[HSE06] Al4TiO8 (#12): volume = 10.1 Å^3/atom
[SevenNet-0 (machine-learned potential)] Hf6PtAl2 (P-62m) (remark: without LO-TO splitting): ω_max(Γ) = 228 cm⁻¹
[PBEsol+D3(BJ)] MgLa2GeO6 (#148), under uniaxial strain of +1% in the [11-20] direction: uniaxial tensile stress (negative in compression) = 2.095 GPa
[HSE06+D3] SeS (P1), +3% biaxial strain in the (010) plane, other dimensions held: calculated direct gap Eg,dir = 2.665 eV, strain energy Es = 8.933 meV atom⁻¹, ⟨σ∥⟩ (tension positive) = 1.659 GPa